{"formula": "Bi2 S5 Si1", "sg": "Pna21", "xc": "r2SCAN+rVV10", "computed band-gap energy [eV]": 2.1}
{"formula": "CO2", "sg": "Pbcn", "xc": "HSE06", "computed band-gap energy [eV]": 8.4}
{"formula": "Fe2 Li2 Ni1 O5", "sg": "C2/m", "xc": "r2SCAN+U", "computed band-gap energy [eV]": 0.0}
{"formula": "Cs2HgSn", "sg": "Cmcm", "xc": "HSE06", "computed band-gap energy [eV]": 0.7}
{"formula": "Ba1 Ca2 Fe1 La1 Mn1 Nb2 O12", "sg": "Cc", "xc": "r2SCAN", "computed band-gap energy [eV]": 0.7}
{"formula": "BaAu3GaS4", "sg": "I41/acd", "xc": "r2SCAN", "computed band-gap energy [eV]": 1.9}
{"formula": "Au4 Ni1 S3", "sg": "C2", "xc": "r2SCAN+rVV10", "computed band-gap energy [eV]": 0.0}
{"formula": "Fe2 Ni1 Pt1", "sg": "P4/mmm", "xc": "r2SCAN", "computed band-gap energy [eV]": 0.0}
{"formula": "S6 Ta1 V1", "sg": "P-1", "xc": "r2SCAN", "computed band-gap energy [eV]": 0.2}
{"formula": "Si1 Te3", "sg": "P21/c", "xc": "r2SCAN+rVV10", "computed band-gap energy [eV]": 0.9}
{"formula": "Bi1 Ga1 O2", "sg": "Pna21", "xc": "r2SCAN+rVV10", "computed band-gap energy [eV]": 0.0}
{"formula": "eringaite (Ca3Sc2Si3O12)", "xc": "HSE06", "computed band-gap energy [eV]": 6.0}
{"formula": "Bi3 Ga1 Te6", "sg": "P3m1", "xc": "r2SCAN+rVV10", "remark": "without spin-orbit coupling", "computed band-gap energy [eV]": 0.4}
{"formula": "ScWCu2C", "sg": "P3", "xc": "r2SCAN", "computed band-gap energy [eV]": 0.0}
{"formula": "Nd1 O1 Sb1 V1", "sg": "P4/nmm", "xc": "HSE06", "remark": "4f levels left out", "computed band-gap energy [eV]": 0.2}
{"formula": "NbSi", "sg": "Pnma", "case": "no spin", "xc": "r2SCAN", "computed band-gap energy [eV]": 0.0}